## orthorhombic Ti5Mo3 (Pmm2, No. 25)
HSE06 hybrid DFT results
volume: 16.3 Å³/atom